Crystal, Symmetry, Case, Method, Enthalpy of formation [eV/atom]
orthorhombic YLaO3, Pnma, relaxed from Pnma, MACE-MPA-0 (machine-learned potential), -3.63